Calculated properties

At the a mean-field microkinetic model on r2SCAN+rVV10//rev-vdW-DF2 (worse than guessing on published processes) level, thermal atomic layer deposition of rhodium on Rh(111) with (EtCp)Rh(CHD) followed by O<sub>2</sub> and then NH<sub>3</sub> (doses: 10 Pa for 2 s then 100 Pa for 10 s then 100 Pa for 10 s, with 5 s purges, chd: 1,3-cyclohexadiene) (remark: this model missed its lab check; depends on steps whose barriers are unknown; the model has no sink for the precursor's carbon, so any that stays limits growth; the slab's lower magnetic state isn't used; self-limited growth, with solid C favoured) shows a net Rh growth per cycle at 200 °C of 1.7 atoms/nm².
At the a mean-field microkinetic model on rev-vdW-DF2 (worse than guessing on published processes) level, an AB-type thermal ALD process (A = [RhCl(PF3)2]2, B = Si2H6) for RhSi on Si-terminated RhSi(011) in the MnP structure (lattice constants b < a < c) (doses: 10 Pa for 2 s then 100 Pa for 10 s, with 5 s purges) (remark: this model missed its lab check; growth from the precursor alone may be false; some by-products' volatility is assumed; saturation is unsure, as dense layers rebuild the surface; self-limited growth) shows a net Rh growth per cycle at 300 °C of 3.2 atoms/nm² and a net Si growth per cycle at 300 °C of 4.3 atoms/nm².